Computed values

PBEsol gives Ge₂N₂O in Cmc2₁ a mean electron effective mass of 0.31 m_e.
GLLB-SC gives ordered MgGe₀.₅Si₀.₅N₂ in Pc a mean electron effective mass of 0.33 m_e.
PBE predicts that GeSi₂N₄ in P2₁/m (biaxially strained by -1.6% in the (001) plane) has a mean electron effective mass of 0.44 m_e.
PBEsol gives InAlO₃ in R3c a mean electron effective mass of 0.28 m_e.
rev-vdW-DF2 predicts that AsI₃ in R3̄ (ε_[11̄00] = +0.8%, uniaxial) has a mean electron effective mass of 0.47 m_e.
PBEsol gives ScTaO₄ in P4̄m2 (remark: doubtful) a mean electron effective mass of 0.64 m_e.
PBE predicts that SrAl6ZrO12 in C2 has a mean electron effective mass of 1.83 m_e.
PBE predicts that a 2D sheet of BiCl₃ (cell parameters taken from YCl₃) has a mean electron effective mass of 0.72 m_e.
PBE gives YSc₃In₂N₆ in Pmm2 a mean electron effective mass of 0.39 m_e.
r2SCAN gives GaVC₂ in Cm (biaxially strained by +3% in the (001) plane) a mean electron effective mass of 1.23 m_e.
r2SCAN predicts that MgTe in P6₃mc has a mean electron effective mass of 0.19 m_e.
PBEsol predicts that a 2D sheet of Sc₂SeTe₂ (-2.4% in-plane uniaxial strain perpendicular to the shortest lattice vector) (remark: doubtful) has a mean electron effective mass of 0.45 m_e.
PBEsol gives In4GaP5 in Imm2 (+3% uniaxial strain along [001]) a mean electron effective mass of 0.05 m_e.
optB86b-vdW gives La₂ScAlO₆ in P4/mmm (under 1.5 GPa pressure) a mean electron effective mass of 0.63 m_e.
PBE gives ordered SrHf₀.₅Ti₀.₅O₃ in Amm2 (biaxially strained by -1% in the (001) plane) (remark: doubtful) a mean electron effective mass of 2.68 m_e.
PBE gives ordered Ge₀.₂₅Si₀.₇₅C in P3m1 (under 10 GPa pressure) a mean electron effective mass of 0.50 m_e.
PBEsol predicts that LuYAl₂O₆ in P4/mmm has a mean electron effective mass of 0.44 m_e.
PBE gives a 2D sheet of ordered Sb₂S₁.₅Te₁.₅ (biaxial strain ε_∥ = +0.5%) a mean electron effective mass of 0.15 m_e.
LAK gives ordered Ge₁.₅Si₁.₅N₄ in P6̄ (biaxially strained by -3% in the (0001) plane) a mean electron effective mass of 0.40 m_e.
PBEsol gives a 2D sheet of GeBiSbTe₄ (biaxial strain ε_∥ = +1%) (remark: doubtful: the gap is so narrow that the bands may be inverted) a mean electron effective mass of 0.09 m_e.
r2SCAN predicts that ordered Ba₀.₅Sr₀.₅ZrO₃ in P4/mmm has a mean electron effective mass of 0.51 m_e.
PBEsol gives ordered Hf₀.₇₅Zr₀.₂₅O₂ in P4̄m2 (+1.5% biaxial strain parallel to (100), zero out-of-plane strain) a mean electron effective mass of 0.98 m_e.
PBEsol predicts that NaGaSe₂ in I4̄2d has a mean electron effective mass of 0.20 m_e.
PBE gives Li₇AgO₄ in P4̄3m a mean electron effective mass of 0.54 m_e.